Computed values

| compound | symmetry | system | method | remark | calculated Eg [eV] |
|---|---|---|---|---|---|
| Hf4GaSnN2 | P-6m2 | (11-20) surface, 6.4 Å film | DFT-r2SCAN | - | 0.00 |
| PdAu₂In₄ | P-1 | - | DFT (LDA) | - | 0.00 |
| BaIr₂As₂ | I4/mmm | - | DFT (LDA) | - | 0.00 |
| Cs₂TcBr₆ (110) | Fm-3m | film 7.4 angstroms in thickness | DFT-r2SCAN | - | 0.00 |
| TaNb2W2Si10 | Fmmm | (010) surface, 8.0 Å film | vdW-DF2 | - | 0.00 |
| Ti₅V₃C₂N₂ | Cm | - | DFT-PBEsol | - | 0.00 |
| Hg₃Zn₂Se₂Te₃ (010) | Cm | film 8.7 angstroms in thickness | DFT-HSE06 | - | 1.70 |
| Y2Al | Pnma | - | optB88-vdW | - | 0.00 |
| Pt₅Ni (10-10) | P-62m | film 8.1 angstroms in thickness | DFT-HSE06 | - | 0.00 |
| YScIrZn | - | slab model of the (110) surface, approx. thickness 10 Å, Hf instead of the outermost Sc | DFT-HSE06 | - | 0.00 |
| In₄AlBP₄As₂ | P1 | - | DFT-HSE06 | - | 1.19 |
| palladium tetrafluoride | Cmce | two-dimensional structure, 3 layers thick | HISS | doubtful | 1.80 |
| Sr₄AlGaTe₈ | Pm | - | DFT-PBEsol | - | 0.00 |
| hafnium germanate | I4₁/amd | - | DSH | - | 7.60 |
| Y₃NiGa₃Si₂ (10-10) | P-62m | film 11.8 angstroms in thickness | MS-B86bl | - | 0.00 |
| Ru₆Cu₂IrCo₆ | Cm | - | DFT-r2SCAN | not the ground state | 0.00 |
| Sc₂Au₂Zn₃ (100) | C2/m | film 8.8 angstroms in thickness | mBEEF | - | 0.00 |
| In₂VO₅ | Cmcm | - | HISS | - | 3.82 |
| LaPdGeP (100) | P4/nmm | film 8.3 angstroms in thickness | DFT-PBEsol | - | 0.00 |
| NbCoB₂ | Pnma | - | DFT-HSE06 | - | 0.00 |
| W₂Si (010) | Fddd | film 8.4 angstroms in thickness | DFT-HSE06 | - | 0.00 |
| Zn3CdSSe2Te | Ima2 | - | GW (G0W0@PBEsol) | - | 1.28 |
| Cs₂Rb₂OAt₂ (100) | I4/mmm | film 8.5 angstroms in thickness | DFT-HSE06 | - | 1.54 |
| HfV₂SnS₈ | Pm | two-dimensional structure, layer number N = 1 | HISS | doubtful | 0.60 |
| V2W | P-3m1 | (10-10) surface, 3.7 Å film | DFT-r2SCAN | - | 0.00 |
| indium niobate (010) | P2/c | film 17.4 angstroms in thickness | DFT-HSE06 | - | 4.85 |
| Sr₂CdSb₂ (110) | Cmc2₁ | film 9.1 angstroms in thickness | DFT-PBEsol | - | 0.83 |
| HgGa₄Sb₄Te | Cm | - | DFT-HSE06 | - | 0.48 |
| CaPtPdGa2 | P4/nmm | (100) surface, 4.1 Å film | HISS | - | 0.00 |
| La₃Ni₃Ge₂ | Cmcm | - | BEEF-vdW | - | 0.00 |
| La₂NiSn₄ (110) | Amm2 | film 8.0 angstroms in thickness | DFT-HSE06 | - | 0.00 |
| NbAu₄ | - | slab model of the (0001) surface, ~12 Å thick ({111} of the parent cubic lattice) | HSEsol | - | 0.00 |